Simulation summary

[DD-PBE0 on HSE06 geometries] α-quartz SiO2 in P3221, vacancy of Si, charge -3, spin 1/2, about C1 symmetry, nucleus: O with 1 Si at 1.57 Å, 2.35 Å from the atom with the most spin (remark: HSE06, which gave the structure, may spread the hole too far): ¹⁷O A_iso = -121 MHz, ¹⁷O anisotropic HFCC A_aniso (A∥ = A_iso + 2A_aniso) = -30.1 MHz, ¹⁷O nuclear quadrupole coupling e²Qq/h = -4.18 MHz, ∫(ρ↑ − ρ↓) dV over the atom's Voronoi cell = 0.186 electrons
[rev-vdW-DF2] the reaction CH3C* → CH2C* + H* on Si-terminated NbSi2(10-12) (remark: not checked against measurements): ΔE of reaction with adsorbates at infinite separation = 0.03 eV
[r²SCAN+rVV10//PBE0-D3(BJ)] gas-phase reaction Al(CH3CH(CH2)CH3)2(N(CH3)2) → Al(CH3CH(CH2)CH2)(CH3CH(CH2)CH3) + HN(CH3)2 (remark: the same calculation in ωB97M-V missed its lab check on main-group barriers; the saddle lies below the separated products): activation enthalpy of an individual reaction step at 298 K = 148.2 kJ/mol
[binary-encounter-Bethe (BEB) theory on Hartree-Fock orbitals with an ωB97M-V threshold] gaseous In(acac)3, name: tris(acetylacetonato)indium (remark: not checked against measurements): total electron ionization cross section at 10 eV = 1.02 Å², total electron ionization cross section at 12 eV = 2.30 Å², total electron ionization cross section at 15 eV = 5.09 Å², total electron ionization cross section at 20 eV = 13.5 Å², total electron ionization cross section at 30 eV = 27.6 Å², total electron ionization cross section at 50 eV = 40.9 Å²
[r2SCAN] GaN (gallium mononitride), vacancy–Sn defect pair (VN–SnGa), net spin moment: 0 μB for charge +2, 1 μB for charge +1 (remark: from an extrapolated curve; such barriers missed their lab check, and real ones can be far lower): electron capture barrier Eb (classical, CCD, initial charge state q = +2) = 0.00 eV, Marcus barrier for conduction-band electron capture by the +2 charge state = 0.01 eV, Marcus hole-capture barrier, q = +1 = 0.57 eV
[r²SCAN+rVV10] Ce-substituted Pca2₁ HfO2, 6.25% of cation sites, (001) film, -1% biaxial strain, one Hf30Ce2O64 SQS: density ρ = 10.420 g cm⁻³, effective polar phonon frequency = 312 cm^-1
[ωB97X-D3(BJ)] the gas-phase ligand exchange TiI4 + Si2H6 → TiHI3 + SiH3SiH2I: distance between the Ti and I atoms of the reacting bond in the first reactant = 2.49 Å, Mayer's bond order for the reacting titanium-iodine bond in the first-listed reactant = 1.33, Ti partial charge in the first reactant (Hirshfeld scheme) = 0.17 e, length of the reacting Si–H bond in the second reactant = 1.49 Å, Mayer bond order of the reacting Si-H bond in the second reactant = 0.95, Hirshfeld atomic charge of Si at the reaction center in reactant 2 = 0.2 e
[r²SCAN ΔSCF on r²SCAN+rVV10 geometries] O/TiN(111) (1 ML in bulk-continuation N sites, 1/3 of the O present as OH), C atom (in C7H18NSi, which has no bond to the surface; bonded to 2 H and 2 C; one of 2 alike) of reacted trimethyl(pyrrolidino)silane (turned into C7H18NSi (with H from the slab, with no bond to the surface)), surface coverage 1.08 nm⁻² (remark: not checked against measurements; an idealized termination; other products may be lower): initial-state part of the C 1s shift (relative to C bonded to 2 H and 2 C in gaseous SiMe3(NC4H8), after adding the adsorbate-free surface's work function) = 1.14 eV